Computed values

## SiFI₂_ads → SiFI_ads + I_ads on silicon-terminated tetragonal MoSi₂(112)
harmonic transition-state theory on RPBE//rev-vdW-DF2 results
log10(k1/s⁻¹), forward step, T = 200 °C: 11.9
log10(k1/s⁻¹), forward step, T = 300 °C: 12.0
log10(k1/s⁻¹), forward step, T = 400 °C: 12.1
log10 kb (s⁻¹ per site, unit coverages) at 300 °C: 8.2

## single-atom Cl adsorbate on the mixed Co+Si termination of CoSi₂(110)
detailed balance with unit sticking on RPBE//rev-vdW-DF2 results
remark: the same calculation in rev-vdW-DF2 missed its lab check on binding energies
log10 of the desorption rate constant in s⁻¹ at 200 °C: -16.1
log10 of the desorption rate constant in s⁻¹ at 300 °C: -10.8
log10 of the desorption rate constant in s⁻¹ at 400 °C: -7.1

## HfCl₄ adsorbate on a clean bixbyite In₂O₃(111) slab, molecular adsorption, coverage 0.56 nm⁻²
r2SCAN+rVV10 results
remark: partly dissociated, with a bond stretched by over 18%; at best metastable, as a reacted form is lower in r2SCAN+rVV10
energy cost of deforming the surface to its adsorbed geometry: 0.96 eV
adsorbate deformation energy: 2.71 eV
interaction energy (E_int) of the distorted fragments, adsorbate and surface: -6.53 eV
adsorption energy contribution from nonlocal vdW correlation: -0.49 eV
adsorption-induced change in zero-point energy: 0.01 eV
highest harmonic vibrational frequency of the adsorbate: 377 cm^-1

## the reaction Ru(Me-amd)2(CO)* → Ru(Me-amd)(CO)* + Me-amd* on Ru(0001), Me-amd: N,N'-dimethylacetamidinate
rev-vdW-DF2 results
ruthenium-nitrogen distance in the activated complex (bond being broken): 3.46 angstrom
abs(ν_imag) at the TS, rigid slab: 45 cm^-1
net Bader charge of the adsorbate at the transition state: -0.85 e
zero-point vibrational energy correction to the forward reaction barrier: -0.03 eV

## gaseous PH2(iPr), name: isopropylphosphine
CCSD(T)//ωB97X-D3(BJ) results
vertical ionization energy: 9.39 eV

## gaseous MoCl5(NCO), name: pentachloro(isocyanato)molybdenum
ωB97X-D3(BJ) results
charge on the Mo atom from Hirshfeld population analysis (HPA): 0.79 e
least positive chlorine partial atomic charge (Hirshfeld): -0.16 e
maximum Hirshfeld partial charge among the Cl atoms: -0.13 e
Hirshfeld charge on the isocyanato ligand: -0.12 e

## reaction Rh(CH2CHCH2)(CO)2(g) + AlI3(g) + 1/2 H2(g) → RhAl(s) + CH3CHCH2(g) + 2 CO(g) + 3/2 I2(g)
CCSD(T) with measured sublimation enthalpies and rev-vdW-DF2's formation energy of the solid results
reaction enthalpy at 298 K: 0.95 eV

## bare Cu(111), H2 adsorbed, 0.88 nm² cell
transition-state theory on rev-vdW-DF2//r2SCAN+rVV10 results
remark: this method missed its lab check on desorption
lg(k_des/s⁻¹), molecular desorption, T = 150 °C: 12.0
lg(k_des/s⁻¹), molecular desorption, T = 250 °C: 11.9
lg(k_des/s⁻¹), molecular desorption, T = 350 °C: 11.8
lg(k_des/s⁻¹), molecular desorption, T = 450 °C: 11.7

## tungsten (Im3̄m, cubic), Re on W's site at the coherent twin boundary on (112)
r2SCAN meta-GGA results
remark: not checked against measurements
ΔE_seg (site adjacent to the fault plane, nearest position, negative = segregation favored): -0.154 eV
segregation energy at the lowest-energy site near the fault (negative = bound): -0.224 eV

## decomposition of surface-bound CCCH(O)O to surface-bound CCCHO and oxygen adatom on Mo(321)
rev-vdW-DF2 results
remark: this method missed its lab check
activation energy from the adsorbed reactant: 0.08 eV

## gas-phase reaction SeH(NCO) → Se + HNCO
PBE0-D3(BJ) results
remark: not checked against measurements
reaction enthalpy change, ΔH_rxn (298 K): 101.7 kJ/mol
reaction entropy at 298 K and 1 bar: 111 J/(mol K)

## a-AlOF, reaction Al* + 3 F* + CH4(g) → Al vacancy + AlF2(CH3)(g) + HF(g) at a top Al atom (originally bonded to 4 F and 2 O), reconstructed surface, 1.39 nm² cell
rev-vdW-DF2//r2SCAN+rVV10 results
remark: r2SCAN+rVV10 missed its lab check on which materials etch; one site of one small amorphous model
ΔE_rxn per atom removed (overall reaction): 6.34 eV

## (La_Hf, V_O) defect pair at the 180° domain wall parallel to (010) in the polar orthorhombic Pca2₁ phase of Hf₀.₅Zr₀.₅O₂, Pbca-like DW, reversed tetragonal mode, in-register polar layers, c-layered cations, q = +1, pair at nonpolar parent positions (0, 0, 0) and (0.25, -0.25, 0.25), O site (CN = 3), ADW = 53 Å² per pair, DW motion via the through-cation-plane O path
r2SCAN on r2SCAN+rVV10 geometries results
remark: not checked against measurements; the defect's form is only metastable; uncorrected for its images' field, which can attract the wall
barrier to the wall stepping through the defect in the more favourable direction: 0.718 eV
Ea for the wall step through the defect, harder direction: 0.906 eV
ΔE_barrier for the DW to pass the defect, overall, easier direction: 0.950 eV
maximum cumulative energy rise as the domain wall passes the defect, harder direction: 1.019 eV

## scission of chemisorbed SiO into O and Si adatoms on Si-terminated NbSi₂(101̄2)
optB88-vdW//rev-vdW-DF2 results
remark: not checked against measurements; the surface itself rearranges
reaction energy at infinite separation of the adsorbed species: -0.44 eV

## Zr(NEtMe)4 adsorbed on bare Si(100), with buckled dimers (p(2×2)), coverage 0.42 per nm², intact
ωB97M-V//r2SCAN+rVV10 results
remark: the same calculation in r2SCAN+rVV10 missed its lab check; partly dissociated, with a bond stretched by over 18%
ΔE_ads (negative means binding): -4.69 eV

## gas-phase ion-pair formation e⁻ + SiF3(Me-amd) → SiF3⁻ + Me-amd⁺ (rearranged) + e⁻, Me-amd: N,N'-dimethylacetamidinato
B2GP-PLYP-D3(BJ)//ωB97X-D3(BJ) results
remark: not checked against measurements
minimum energy thermochemically required for the reaction at 0 K: 10.56 eV

## surface-bound Co(CH₃NC(CH₃)NCH₂) on cobalt (0001)
r2SCAN+rVV10//rev-vdW-DF2 results
remark: the same calculation in rev-vdW-DF2 missed its lab check
ΔE_form (ref. Co(s), CH₄(g), NH₃(g), H₂(g)): 4.77 eV

## titanium nitride (Fm3̄m, cubic), free-standing 0.48 nm diameter [111] nanowire, longitudinal transport at 300 K, one 14-atom Ti₇N₇ unit per period
PBEsol on rescaled r2SCAN geometries results
remark: not checked against measurements; another spin state competes
ballistic conductance for a Fermi level shift of -0.2 eV: 1.43 G₀
ballistic conductance for a Fermi level shift of -0.1 eV: 1.25 G₀
ballistic conductance for a Fermi level shift of +0.1 eV: 1.12 G₀
ballistic conductance for a Fermi level shift of +0.2 eV: 0.414 G₀

## the gas-phase dissociative electron attachment e⁻ + BI → B + I⁻
ωB97M-V//ωB97X-D3(BJ) results
remark: not checked against measurements
minimum energy thermochemically required for the reaction at 0 K: 0.43 eV

## the gas-phase abstraction InCl3 + SiH3 → InCl2 + SiH3Cl
transition-state theory with Eckart tunneling on PBE0-D3(BJ)//ωB97X-D3(BJ) results
remark: overstated, as the saddle lies below the reactants
log10 k_HPL at 100 °C (k in cm³/molecule/s): -9.4
log10 k_HPL at 200 °C (k in cm³/molecule/s): -9.6
log10 k_HPL at 300 °C (k in cm³/molecule/s): -10.0
log10 k_HPL at 400 °C (k in cm³/molecule/s): -10.4

## Mo native oxide, modeled as a-MoO₃ with 4.1 OH/nm², reaction butanal → C4H7O* + H* (by C-H scission), in-plane cell area 1.46 nm²
rev-vdW-DF2//r2SCAN+rVV10 results
remark: r2SCAN+rVV10 missed its lab check on barriers; from a constrained structure, not a true saddle; its electronic state is in doubt; one patch of a glass that a learned potential made
ETS − EIS, with the adsorbed state as initial state (IS): 2.16 eV
transition-state energy relative to the separated reactants: 1.19 eV

## P42/nmc tetragonal HfO₂ containing 6.25% aluminum and 6.25% tantalum on the metal sites, fully relaxed Hf₂₈Al₂Ta₂O₆₄ supercell, one special quasi-random structure
HSE06 hybrid DFT results
remark: not checked against measurements; the tetragonal cell is distorted, and is tetragonal only on average
calculated band gap Eg (counting any defect levels): 5.52 eV

## SiO₂ (amorphous, OH surface density 4.1/nm²), etch step (*O)SiF3 + CH3F(g) → *OCH3 + SiF4(g) (CH3F breaking the last Si-O back bond; once the site has reacted with 2 HF), Si site with initial Si-F bond lengths of 1.56, 1.57 and 1.57 Å and Si-O of 1.60 Å, cleavage of the 1.60 Å bond, 1.45 nm² surface cell
r2SCAN+rVV10 results
remark: one patch of a glass that a learned potential made; one site of one small amorphous model; the surface is metastable, as it has a lower form
Si-F distance at the transition state (a bond that the reaction forms): 1.71 Å
O-C distance at the transition state (a bond that the reaction forms): 2.23 Å
fluorine–carbon separation in the transition state for the bond that breaks: 2.11 angstrom
silicon–oxygen separation in the transition state for the bond that breaks: 1.68 angstrom
transition-state imaginary frequency ν‡ (lower limit): 464 cm^-1

## a-In–Ga–Zn–O with cation ratio In:Ga:Zn = 1:1:4, Zn atom (bonded to 5 O; 3.93 Å from the defect) at interstitial H (charge +1; as a hydroxyl; nearest metals Zn at 2.3 Å, Zn at 2.4 Å, Zn at 2.4 Å, In at 2.5 Å and Zn at 2.6 Å)
r2SCAN meta-GGA results
remark: such values missed their lab check; a learned potential made the glass; includes a lasting rearrangement of the glass
QCC C_Q for Zn-67: 19.0 MHz
quadrupolar asymmetry parameter ηQ: 0.44